* CuAlOS in P21/c: r2SCAN volume per atom 15.4 Å³/atom